First-principles data

clean C54-TiSi2(001) relative to a-SiO2 with a surface coverage of 4.1 OH nm⁻², initial uptake of tetrakis(ethylmethylamido)hafnium with no inhibitor, P_prec = 10 Pa by transition-state theory on r²SCAN+rVV10 (no better than guessing on published processes) (remark: this method missed its lab check on sticking probabilities; first steps on ideal surfaces, not a film's selectivity; one patch of a glass that a learned potential made; the slab has a lower form; this approach missed its lab check on selectivity; uptake on SiO2 may be too high; uptake on TiSi2(001) may be too high) -> log10(rate on TiSi2(001) / rate on SiO2) at 150 °C 0.0, log10(rate on TiSi2(001) / rate on SiO2) at 250 °C 0.0, log10(rate on TiSi2(001) / rate on SiO2) at 350 °C 0.0